According to r2SCAN ΔSCF on r2SCAN+rVV10 geometries, a surface Mo atom (bonded to 10 Mo, and to N of the adsorbate; 0.1 Å above the adsorbate-free surface's top heavy atom) beside intact adsorbed pyrrole on bare (110)-oriented molybdenum surface (at a coverage of 0.89/nm²) (remark: its lab check passed, but had no case like this) has an EB(Mo 3d5/2) (EF = 0, calibrated to one experimental line) of 227.91 eV, a Mo 3d5/2 BE shift from the substrate signal of 0.01 eV, a Mo 3d5/2 BE shift from the substrate line (initial-state part only) of 0.17 eV and a final-state contribution to the Mo 3d5/2 core-level shift relative to the substrate peak of -0.16 eV.
At the DFT (PBEsol) level, a 6-atom In cluster on α-cristobalite SiO2(101) at 4.9 F nm⁻² (adsorption only, no surface reaction) (remark: the same calculation in r2SCAN+rVV10 missed its lab check; the program warned about an electronic state; the flat form isn't level) shows an energy of the heaped or upright form less the flat-lying form of -0.35 eV.
According to PBE0-D3(BJ)/SMD//B3LYP-D4, the aqueous reaction HCl + Sn(OH)2(CH3)(OSn(OH)2(CH3)) → SnCl(OH)2(CH3) + Sn(OH)3(CH3) (undissociated molecules at 1 mol/L in pure water, no explicit solvent) (remark: checked against only a few measurements) has a reaction free energy at 25 °C of -80.1 kJ/mol.
At the r2SCAN+rVV10 level, initially bare MgO(100) after substitution of 2.8 O per nm², each by 2 Br (simulation cell with a 1.41 nm² cross-section parallel to the surface) (remark: a rebuilt layer, which a real surface needn't reach) shows a ⟨q_Bader⟩ before modification, lifted surface Mg bonded to 3 added Br of 1.74 e and a post-modification mean Bader charge, lifted surface Mg bonded to 3 added Br of 1.69 e.
At the LC-ωPBE-D3(BJ)/SMD//B3LYP-D4 level, the aqueous cleavage of the Si-Cl bond of Si(OSiH3)2(OH)-Cl (a cluster model of SiO2 with leftover Cl) by HF (explicit solvation by 3 further H2O, 1 mol dm⁻³ etchant, by an associative mechanism) (remark: this method missed its lab check) shows a ΔG(separated reactants → reactant complex) at 25 °C of 21.7 kJ/mol, a Gibbs energy change at 25 °C on going from the separated reactants to transition state 1 (Si-F formation accompanied by 2 H transfers) of 48.4 kJ/mol, a ΔG(separated reactants → intermediate adduct) at 25 °C of 32.6 kJ/mol and a relative Gibbs energy of the post-reaction complex (25 °C, separated reactants as zero) of -15.8 kJ/mol.
According to r2SCAN meta-GGA, a near-interface oxygen vacancy at the Al2O3/In0.5Ga0.5As(001) interface with cation termination (0.1 Å into the In0.5Ga0.5As from interface 1, the upper cation-terminated (001) face of In0.5Ga0.5As against Al2O3, total charge +2, reaction: H in the O vacancy + H on a nearby anion → the vacancy + H2) (remark: one path at one site in one model; not checked against measurements) has a forward activation energy of 1.36 eV.
According to PBEsol ΔSCF on r2SCAN+rVV10 geometries, a surface Hf atom (bonded to 4 O, and to 2 F of the adsorbate; 0.8 Å below the adsorbate-free surface's top heavy atom) beside reacted WF6 (split into F5OW (with O from the slab, on Hf) and F (on Hf)) on bare monoclinic HfO2(001) (coverage 0.95 per nm²) (remark: its lab check passed, but had no case like this; the surface is metastable, as it has a lower form; other products may be lower; less sure for a transition metal in a compound) has a Hf 4f7/2 BE shift from the substrate signal of 0.26 eV.
At the ωB97M-V//ωB97X-D3(BJ) level, the gas-phase dissociation Ir(Me-amd)(CO)2⁻ → Ir(CO)2⁻ + Me-amd (Me-amd: N,N'-dimethylacetamidinato) (remark: not checked against measurements) shows a D(0 K) of 2.60 eV.
At the r2SCAN+rVV10 level, the reaction OMe* → H2C=O* + H* (ligand's decomposition on a metal; following MeOH → OMe* + H) on bare Ru(0001) facet (cell cross-section 1.01 nm² parallel to the surface) (remark: not checked against measurements) shows a reaction energy of -0.04 eV.
At the PBE0-D3(BJ)//ωB97X-D3(BJ) level, the gas-phase dissociation MoO(OMe) → Mo(OMe) + O (remark: not checked against measurements) shows a bond dissociation energy D_0 of 6.50 eV.
At the CCSD(T)//PBE0-D3(BJ) level, the gas-phase reaction Ti(OMe)3(OSiMe3) → Ti(OMe)3 + OSiMe3 (remark: not checked against measurements) shows a BDE at 298 K of 482.2 kJ/mol.
At the DFT-LDA level, a (110) superlattice of rutile TiO2 and GeO2 (3 and 1 cation planes in turn, stress-free, space group Pmmm, the ideal rutile cell's axes a ≤ b) (remark: not checked against measurements) shows a lattice parameter a of 4.519 angstrom, a lattice parameter b of 4.519 angstrom, a c lattice parameter of 2.902 angstrom and a V/f.u. of 29.62 Å³.
At the HSE06 hybrid DFT level, Cd on B's site in free-standing monolayer h-BN (remark: depends on the cell's size; a lower bound, as the guest's own compounds aren't counted; not checked against measurements) shows a B-rich formation energy for charge state q = 0, with cadmium supplied from its hcp metal of 8.72 eV and a N-rich formation energy for charge state q = 0, with cadmium supplied from its hcp metal of 6.05 eV.
At the r2SCAN-D4//ωB97X-D3(BJ) level, the gas-phase ion-pair formation e⁻ + Ti(CF3)(OMe)3 → Ti(CF3)(OMe)2⁺ (rearranged) + OCH3⁻ + e⁻ (remark: not checked against measurements) shows a thermodynamic threshold energy at 0 K of 8.64 eV.
At the r2SCAN+rVV10 level, an isolated slab with 6 metal-atom layers built from bulk ferroelectric Pca21 ZrO2 in the (001) orientation (polar axis [001], positive face: F⁻ added, negative face: O → F, 1 each per 27 Å²) (remark: not checked against measurements) shows an average bond length of 2-fold coordinated F at the positive polar surface of 2.25 angstrom, an average Bader charge of 2-fold coordinated F on the positive polar surface of -0.79 e, an average bond length of 2-fold coordinated O at the positive polar surface of 2.02 angstrom, an average Bader charge of 2-fold coordinated O on the positive polar surface of -1.29 e, an average bond length of 3-fold coordinated O at the positive polar surface of 2.17 angstrom and an average Bader charge of 3-fold coordinated O on the positive polar surface of -1.26 e.
At the r2SCAN meta-GGA level, an In atom (bonded to 5 O at 2.03 to 2.19 Å) in amorphous In-Ga-Zn oxide (In:Ga:Zn = 10:1:1) (defect-free, quenched sample 3) (remark: such values missed their lab check, which had only other elements; a learned potential made the glass) shows a ¹¹⁵In NQCC (C_Q) of 269 MHz and a quadrupole asymmetry parameter η of 0.49.
According to DD-PBE0 on HSE06 geometries, interstitial germanium in zinc-blende SiGe (an ordered alloy, charge +1, spin 1/2, about Cs symmetry, nucleus: Ge with 4 Ge at 2.44 to 2.60 Å and 1 Si at 2.47 Å, part of the defect, 2.47 Å from the atom with the most spin) (remark: this charge is never the stable one; the isotropic part lacks core polarization) has an isotropic ⁷³Ge hyperfine constant of -33.3 MHz and an anisotropic ⁷³Ge hyperfine coupling constant b (A∥ = a + 2b) of -1.49 MHz.
At the scalar-relativistic r2SCAN level, a single gas-phase pair of neutral S and Fe atoms (unrestricted formalism, lowest electronic state obtained) shows an expectation value of S² at a separation of 1.1 Å of 6.01, an expectation value of S² at a separation of 1.2 Å of 6.01, an expectation value of S² at a separation of 1.3 Å of 6.01, an expectation value of S² at a separation of 1.4 Å of 6.01, an expectation value of S² at a separation of 1.5 Å of 6.02 and an expectation value of S² at a separation of 1.6 Å of 6.03.
According to HSE06 on r2SCAN geometries, an In atom (neighbours O at 2.03, 2.12, 2.13, 2.18 and 2.29 Å; nearest metal Ga at 3.13 Å; 4.57 Å from the defect) at an O vacancy holding one H (charge 0; as H on metal; the missing O was bonded to 2 In and 1 Ga; nearest metals Ga at 1.9 Å, In at 2.0 Å, In at 2.3 Å, Ga at 3.3 Å and Zn at 3.4 Å) in a-InGaZnO (In:Ga:Zn = 3:2:1) (remark: a learned potential made the glass; it may ionize in a larger cell; this form is never the stable one in HSE06) has a Ns↑ − Ns↓ in the atom's PAW sphere of 0.003 electrons, an atomic p spin population (PAW sphere) of 0.002 electrons and a d component of the site-projected spin magnetisation (PAW sphere) of 0.001 electrons.
According to r2SCAN-D4//ωB97X-D3(BJ), gas-phase negative ion formation via e⁻ + SiHF2I → SiF2I⁻ + H (remark: not checked against measurements) has a thermodynamic threshold energy at 0 K of 1.08 eV.
At the LAK on r2SCAN geometries level, an O atom (bonded to 3 Ga; 3.51 Å from the defect) at interstitial H (charge +1; as a hydroxyl; nearest metals Ga at 2.5 Å, Ga at 2.6 Å, Ga at 2.9 Å, Ga at 3.0 Å and Ga at 3.3 Å) in amorphous Ga2O3 (remark: such values missed their lab check; a learned potential made the glass) shows a ¹⁷O quadrupole coupling constant (C_Q) of 3.44 MHz.
According to rev-vdW-DF2, adsorbed AlF(CH3CH(CH2)CH3)2 on the aluminum-terminated (110) surface of Al3Ta has an intra-adsorbate Al–F bond length of 1.89 angstrom.
At the harmonic transition-state theory on RPBE//rev-vdW-DF2 level, the loss of one F atom from adsorbed AlF2 to the Al/Ir-terminated IrAl(110) surface, leaving AlF* and F* shows a log₁₀ of the forward rate constant kf (s⁻¹) at 200 °C of 3.4, a log₁₀ of the forward rate constant kf (s⁻¹) at 300 °C of 5.1, a log₁₀ of the forward rate constant kf (s⁻¹) at 400 °C of 6.3 and a log₁₀(k_−1/s⁻¹), reverse step, per site with θ = 1 for each reacting adsorbate, T = 300 °C of 10.8.
At the rev-vdW-DF2 level, adsorbed CH3F on Si-terminated CoSi2(111) (remark: this method missed its lab check on binding energies) shows a harmonic Gibbs free energy of adsorption at 10 Pa and 200 °C of 0.77 eV, a harmonic Gibbs free energy of adsorption at 10 Pa and 300 °C of 0.95 eV and a harmonic Gibbs free energy of adsorption at 10 Pa and 400 °C of 1.14 eV.